Task: estimate the r²SCAN result for a Tl₂Te₃O₇(0 1 2̄) slab [P1̄] (remark: about 0.4 eV less on a face of like energy).
Answer: semilocal electron affinity χ = E_vac − EC 3.10 eV and IE (semilocal DFT) 6.19 eV

Task: estimate the r²SCAN result for a ScAlO₃ perovskite(1 2 1) slab.
Answer: semilocal electron affinity χ = E_vac − EC 2.43 eV and IE (semilocal DFT) 7.62 eV

Q: What does r²SCAN give for an Y₃SbO₇(0 1 1) slab [Cmcm]?
A: The semilocal electron affinity χ = E_vac − EC is 2.58 eV and the IE (semilocal DFT) is 6.42 eV.

Q: What does r²SCAN give for a Zn₂TaN₃(1 0 0) slab [Cmc2₁]?
A: The semilocal electron affinity χ = E_vac − EC is 3.15 eV and the IE (semilocal DFT) is 5.82 eV.

Q: What does r2SCAN+rVV10 give for an ordered Mg₀.₅Hg₀.₅O(011̄2) slab [R3̄m]?
A: The semilocal electron affinity χ = E_vac − EC is 3.76 eV and the IE (semilocal DFT) is 6.08 eV.

Q: What does r2SCAN+rVV10 give for a SrZrO₃(0 0 1) slab [Cmcm] (remark: from the mean of two faces 1.5 eV apart; about 1.3 eV more on a face of like energy; the crystal distorts in a learned potential)?
A: The semilocal electron affinity χ = E_vac − EC is 1.02 eV and the IE (semilocal DFT) is 5.12 eV.

Q: What does r2SCAN+rVV10 give for a CdInAsS(112̄0) slab [R3m]?
A: The semilocal electron affinity χ = E_vac − EC is 4.76 eV and the IE (semilocal DFT) is 5.29 eV.

Task: estimate the r2SCAN+rVV10 result for an Ag₂CdSiO₄(0 0 1) slab [I4̄] (remark: the crystal distorts in a learned potential).
Answer: semilocal electron affinity χ = E_vac − EC 5.01 eV and IE (semilocal DFT) 5.21 eV

Q: What does r2SCAN+rVV10 give for a weberite-type Y₃TaO₇(0 1 1) slab [C222₁]?
A: The semilocal electron affinity χ = E_vac − EC is 2.45 eV and the IE (semilocal DFT) is 6.53 eV.

Task: estimate the r2SCAN+rVV10 result for a Bi₂AsS₂(2 0 1̄) slab [C2/m].
Answer: semilocal electron affinity χ = E_vac − EC 3.79 eV and IE (semilocal DFT) 4.20 eV

Task: estimate the r2SCAN+rVV10 result for the (010) surface of Y2Te3 [Fddd].
Answer: semilocal electron affinity χ = E_vac − EC 4.27 eV and IE (semilocal DFT) 5.14 eV

Q: What does r²SCAN give for a stannite-type Cu₂CdSiTe₄(0 0 1) slab?
A: The semilocal electron affinity χ = E_vac − EC is 3.86 eV and the IE (semilocal DFT) is 4.63 eV.